First-principles data

According to r2SCAN meta-GGA, Al4 Co1 Ru5 (#123) (remark: doubtful) has a V/N of 13.2 A^3/atom. According to GGA-PBEsol, Ac2O3 (P-3m1) (-3% biaxial strain in the (0001) plane) has a hole eff. mass (directional harmonic avg.) of 1.088 m₀, an energy relative to the unstrained structure of 23.59 meV/atom and an average in-plane normal stress (+ tensile, − compressive) of -7.177 GPa.